Q: What does HSE06 on r2SCAN+rVV10 geometries give for an unsupported 6-cation-layer ZrO2 (001) slab cleaved from the tetragonal P42/nmc phase (top and bottom surfaces each with 3 H2O added per 26 Å², Miller indices of the 3.6 × 3.6 × 5.2 Å cell) (remark: not checked against measurements; the film left that phase as it relaxed, and what it became depends on the search)?
A: The slab energy in excess of the bulk crystal and free H2O at 0 K, divided by the total area of both surfaces is -0.430 J m⁻² and the ΔE vs. bulk m-phase (P21/c) and free H2O at 0 K is -20.4 meV per cation.

Task: estimate the LDA on r2SCAN+rVV10 geometries result for a free-standing (001) film of 6 cation layers cut from polar orthorhombic (Pca21) Hf0.5Zr0.5O2 (polar axis c, Hf and Zr in alternate planes, 1×2 cell, with 1 × (F⁻ added on the positive face and O replaced by F on the negative face) per 53 Å² cell) (remark: not checked against measurements; includes the effect of the field from its faces' net charge).
Answer: excess energy normalised to surface area, averaged over both sides, taking the crystal and free HF and H2O at 0 K as zero 1.622 J m⁻² and total energy referenced to the monoclinic (P21/c) bulk crystal and isolated HF and H2O at T = 0 K 490.2 meV per cation

Q: What does PBEsol on r2SCAN+rVV10 geometries give for a free-standing HfO2 slab (parent phase: polar orthorhombic Pca21, orientation: (101), cation layers: 8) (bulk P along [001], NH3 surface density of 3 per 36 Å² on each of the two faces) (remark: not checked against measurements; includes the effect of the field from its faces' net charge; it may have no barrier to the lower form; only metastable)?
A: The slab energy in excess of the bulk crystal and free NH3 at 0 K, divided by the total area of both surfaces is 0.595 J m⁻², the ΔE vs. bulk m-phase (P21/c) and free NH3 at 0 K is 229.0 meV per cation and the energy of adsorption on the initially bare film, per NH3 (negative when energetically favoured) is -1.041 eV.